amorphous oxide of In and Zn in the atomic ratio 1:5, O atom (of those within 4 Å) whose 1s level changes most at an O vacancy (charge 0) / LAK ΔSCF on r²SCAN geometries (remark: not checked against measurements; a learned potential made the glass; some sites may ionize in a larger cell; some sites include a lasting rearrangement of the glass) / average O 1s binding energy shift of 24 sites with respect to the O average in the defect-free film -0.04 eV / ΔBE(O 1s) relative to the O mean in the defect-free film (min of 24 sites) -0.65 eV / O 1s core-level binding energy shift relative to the O average in the defect-free film (maximum over 24 sites) 0.54 eV / site-to-site variation (1σ) in the O 1s core-level shift across 24 sites 0.34 eV / O 1s XPS binding energy shift from the oxygen average of the defect-free film, mean of the 9 sites coordinated to 1 In and 3 Zn -0.02 eV / average O 1s chemical shift for oxygen bonded to 4 Zn (8 sites, relative to the mean oxygen binding energy in the defect-free film) 0.10 eV
a shorted capacitor of polar (Pca21) HfO2 (001) between Si-ended MoSi2(001) electrodes, 8 cation planes thick, tetragonal MoSi2 strained to fit the film, abrupt single-domain model, polarization counted from cubic fluorite / r²SCAN+rVV10 (remark: this method missed its lab check; includes any change in the interface's bonding) / change in the interfacial barrier E<sub>C</sub> − E<sub>F</sub> on ferroelectric switching (P away from minus toward the electrode) -0.95 eV / effective screening length of the metal–ferroelectric interface -0.065 Å
fluorinated MgO(111), with 13.1 F per nm², reaction MgCl2* → Mg vacancy + MgCl2(g) at a top Mg atom (originally bonded to 3 O and 3 F), A = 1.22 nm² per surface cell / rev-vdW-DF2//r²SCAN+rVV10 (remark: not checked against measurements; a state may be metastable) / desorption energy of the volatile etch product 4.37 eV
alpha-aluminium oxide, yttrium substitutional on aluminum next to a silicon substitutional on aluminum (Y<sub>Al</sub>–Si<sub>Al</sub>), charge -1, atom: Si with 3 O at 1.76 Å, part of the defect / r2SCAN / ground-state Bader charge of Si 1.86 e
F on O's site in amorphous InGaZnO4 of low density (4.75 g/cm³), mean over sites / HSE06 (relaxed in HSE06) (remark: a learned potential made the glass; not checked against measurements) / Fermi level, counted upwards from the conduction band minimum, at which the ion takes two electrons and parts into a neutral O vacancy and a distant ion (charge +1) 0.21 eV
wurtzite aluminium nitride (P6<sub>3</sub>mc, hexagonal), nickel substitutional on aluminum (Ni<sub>Al</sub>), charge -1, spin 1, about Cs symmetry, nucleus: Ni with 4 N at 2.01 to 2.03 Å, part of the defect and with the most spin / HSE06 (remark: transition-metal guests' couplings missed their lab check; much of the isotropic part may be the PAW potential's error; the orbital term is left out, and may be large) / isotropic component of the nickel-61 hyperfine tensor 48.9 MHz
reaction CH* → C* + H* on Si-terminated tetragonal WSi2(112) precovered with 12.1 O per nm², lateral cell area: 1.24 nm² / RPBE//rev-vdW-DF2 (remark: the surface itself rearranges; the layer rearranges into a higher form than its reference, and a lower one may exist; may include a further rebuilding of the surface) / barrier height from the adsorbed reactant to the transition state 0.86 eV / reverse activation barrier from the separately adsorbed products 0.22 eV / coverage-induced shift of the transition-state energy from its clean-surface value, both relative to the gas phase -0.15 eV
elementary step CH<sub>3</sub>N(CH<sub>3</sub>)CH<sub>2</sub>CH<sub>2</sub>NCH<sub>2</sub>* + * → CH<sub>3</sub>N(CH<sub>3</sub>)CH<sub>2</sub>CH<sub>2</sub>NCH* + H* on Ni<sub>2</sub>Al<sub>3</sub>(10-11) with Al termination / r²SCAN+rVV10//rev-vdW-DF2 (remark: not checked against measurements) / ΔE<sub>rxn</sub> (species adsorbed separately) -0.33 eV